Simulation summary

When Br atom adsorption on the (111) surface of copper (Fm3̄m, No. 225) (unreconstructed, with the B step (close-packed, with a triangular microfacet), on the vicinal (332) surface with terraces 11.7 Å wide, one Br per 7.6 Å of step, with Br at the step, in an fcc hollow, bonded to 2 Cu of the step's edge and 1 Cu of the terrace) is calculated with PBEsol (remark: not checked against measurements), the ΔE vs. lowest-energy terrace site is -0.25 eV.